bcc Mo(001) / Cu-terminated θ-CuAl2(001) junction, bottom layer named first, 4:1 surface-cell coincidence, residual strain ≤ 2.5%, close-packed rows at 45° to those of the preceding crystal by RPBE (remark: the same calculation in r2SCAN missed its lab check; an idealized interface; the two crystals' first layers interlock; a layer is distorted or partly rebuilt; a lower structure may exist) → Wad (CuAl2 on Mo) 4.11 J m⁻²